Computed values

formula  symmetry  system  method  result
V3RuCo2Si3  Imm2  under biaxial strain of -2.4% in the (001) plane  DFT (PBEsol)  theoretical bandgap 0.00 eV
rock-salt TiC  Fm-3m  -  DFT (PBE)  N(EF) 0.152 states/eV per atom; mean Fermi speed 5.667 10⁵ m/s